[DFT (PBEsol)] TiW2AgAl5 (Fmm2), (010) surface, 13.5 Å film: E_surf = 1.83 J m-2
[DFT-LDA] NbMnRuIr (F-43m), (110) surface, 8.7 Å film (remark: doubtful: it includes the strain energy of another functional's geometry): E_surf = 2.60 J m-2
[SOGGA] CaBi2O4(010) surface (Fdd2), 6.0-Å-thick slab (remark: doubtful: it includes the strain energy of another functional's geometry): E_surf = 0.51 J m-2
[mBEEF] LaScPd2Ga2(10-10) surface (P-3m1), 11.5-Å-thick slab (remark: doubtful: it includes the strain energy of another functional's geometry): E_surf = 1.49 J m-2
[EAM (force field)] AgCu2Al4(10-11) surface (R-3m), 12.0-Å-thick slab: E_surf = 1.16 J m-2
[DFT (PBEsol)] Zr2NiSi2(010) surface (C2/m), 3.9-Å-thick slab: E_surf = 2.46 J m-2
[DFT (PBEsol)] GaBN2 (P3m1), (11-20) surface, 8.6 Å film: E_surf = 0.63 J m-2
[r²SCAN+SOC] V5Ru6Zn(010) surface (Cmmm), 18.9-Å-thick slab: E_surf = 2.84 J m-2
[r²SCAN+rVV10] Mn2CoAl2B2(100) surface (Cmmm), 7.1-Å-thick slab (remark: doubtful: it includes the strain energy of another functional's geometry): E_surf = 2.96 J m-2
[r²SCAN+D3(BJ)-ATM+SOC] Mg4Rh5Ge(110) surface (P4/mmm), 8.6-Å-thick slab (remark: doubtful: it includes the strain energy of another functional's geometry): E_surf = 1.82 J m-2
[HISS] Ba5Ga2Bi5(110) surface (C2/m), 4.5-Å-thick slab (remark: doubtful: it includes the strain energy of another functional's geometry): E_surf = 0.52 J m-2
[BLYP] ZrTiAs2(11-20) surface (R3m), 3.7-Å-thick slab (remark: doubtful: it includes the strain energy of another functional's geometry): E_surf = 0.84 J m-2
[DFT-LDA] PtPS(001) surface (P213), 11.6-Å-thick slab (remark: doubtful: it includes the strain energy of another functional's geometry): E_surf = 0.62 J m-2
[vdW-DF2] TlInF3(100) surface (I4/mmm), 8.6-Å-thick slab (remark: doubtful: it includes the strain energy of another functional's geometry): E_surf = 0.41 J m-2
[DFT (PBEsol)] Hf2AlC MAX phase(10-10) surface (P63/mmc), 8.4-Å-thick slab: E_surf = 2.55 J m-2
[optB88-vdW] Ti4N5(100) surface (I4/m), 13.2-Å-thick slab (remark: doubtful: it includes the strain energy of another functional's geometry): E_surf = 1.71 J m-2
[DFT (PBEsol)] Co2NiGa3 (P4/mmm), (110) surface, 3.9 Å film: E_surf = 1.77 J m-2
[PET-OMat-S (machine-learned potential)] La5NiTe2(010) surface (Pbam), 6.3-Å-thick slab: E_surf = 0.62 J m-2
[SevenNet-l3i5 (machine-learned potential)] CrRu5Al4 (P4/mmm), (110) surface, 4.2 Å film: E_surf = 2.08 J m-2
[r2SCAN meta-GGA] Sc2SiS(11-20) surface (R-3m), 7.4-Å-thick slab: E_surf = 1.40 J m-2
[TM] BaFeP(100) surface (P4/nmm), 5.7-Å-thick slab (remark: doubtful: it includes the strain energy of another functional's geometry): E_surf = 1.13 J m-2
[HSE06 hybrid DFT] TaNb9(110) surface (P4/mmm), 4.6-Å-thick slab (remark: doubtful: it includes the strain energy of another functional's geometry): E_surf = 2.31 J m-2
[r2SCAN meta-GGA] Mg4IrPtIn2(11-20) surface (P-6m2), 4.6-Å-thick slab: E_surf = 0.90 J m-2
[DFT (PBEsol)] La2PdGa(110) surface (P4/mmm), 7.7-Å-thick slab: E_surf = 0.96 J m-2